{"compound": "RhIrO4", "space_group": "Cmmm, No. 65", "system": "ε_[001] = -0.8%, uniaxial", "method": "DFT-r2SCAN", "calculated bandgap [eV]": 0.0}
{"compound": "Ba2PbGeO6", "space_group": "P4/mmm, No. 123", "system": "lattice fixed to that of Ba2PbSnO6", "method": "DFT-HSE06", "calculated bandgap [eV]": 0.0}
{"compound": "CdZnTe2", "space_group": "R3m, No. 160", "method": "HSE06@PBE", "calculated bandgap [eV]": 1.4}
{"compound": "SnGeO2", "space_group": "P4/nmm, No. 129", "system": "ε_[110] = +2%, uniaxial", "method": "optB88-vdW", "calculated bandgap [eV]": 1.3}